{"compound": "monoclinic InAlO₃", "space_group": "C2/m, No. 12", "system": "neutral missing In atom, 30-atom cell", "method": "PBE", "net μ_spin per cell [μB]": 3, "largest local magnetic moment (spin contribution) [μB]": 0.639}
{"compound": "hexagonal Hf₅SnC₆", "space_group": "P6̄2m, No. 189", "method": "PET-MAD-S 1.6 (machine-learned potential)", "remark": "doubtful: the cell and its end members may not have kept one structure", "SnC–HfC mixing energy (P63mc endmembers as reference) [meV/atom]": 64.55}
{"compound": "hexagonal MoSiC₂", "space_group": "P6₃mc, No. 186", "method": "PBEsol", "second-order elastic constant C33 [GPa]": 450.4, "second-order elastic constant C44 [GPa]": 75.24, "ν_VRH": 0.303, "longitudinal sound velocity vl (polycrystalline) [km/s]": 8.200, "polycrystalline shear wave velocity [km/s]": 4.362, "Debye temperature derived from elastic moduli [K]": 643.1}
{"compound": "brucite-type H₂NiO₂", "system": "isolated sheet, 2 layers", "method": "r2SCAN+rVV10", "distance between the outermost atomic planes [Å]": 8.418, "mean layer spacing [Å]": 4.469}
{"compound": "hexagonal ordered InSe₀.₅S₀.₅", "space_group": "P6₃mc, No. 186", "method": "rVV10", "lowest q = 0 optical phonon frequency ν_opt (minus sign if imaginary) [cm-1]": 17.88}
{"compound": "monoclinic Nb₂Mo₃", "space_group": "C2/m, No. 12", "method": "SevenNet-0 (machine-learned potential)", "volume [Å³ per atom]": 16.8}
{"compound": "monoclinic TaSnS₃Se", "space_group": "Pm, No. 6", "system": "Sb-for-Sn substitution, 1 in 4", "method": "rev-vdW-DF2", "substitutional energy [eV]": 0.28}
{"compound": "tetragonal ordered Si₀.₅Ge₀.₅O₂", "space_group": "I4₁md, No. 109", "system": "(110)-oriented surface, 6.5 Å film", "method": "PBEsol", "conduction band minimum below the vacuum level [eV]": 5.51}
{"compound": "IrNiGaBi", "space_group": "Pmn21", "system": "(100) surface, 5.9 Å film", "method": "r2SCAN", "γ_surf [J/m2]": 1.12}
{"compound": "monoclinic GeSiC", "space_group": "C2/m, No. 12", "system": "(010)-oriented surface, 3.4 Å film", "method": "PBE", "γ_surf [J/m2]": 0.88}
{"compound": "Ge6SiC", "space_group": "P3m1", "system": "(11-20) surface, 3.8 Å film", "method": "LDA", "conduction band minimum below the vacuum level [eV]": 4.15}
{"compound": "W2GeSi3", "space_group": "Amm2", "system": "(010) surface, 9.1 Å film", "method": "AM05", "theoretical band-gap energy [eV]": 0.00}